Crystal  Symmetry  Case  Functional  Calculated smallest direct gap [eV]
AlGaTe$_{3}$(010) surface  #9  6.3 Å film  DFT-r2SCAN  1.092